Simulation summary

* HfN₂Sc (R3̄m, rhombohedral): r²SCAN average volume per atom 11.5 Å^3/atom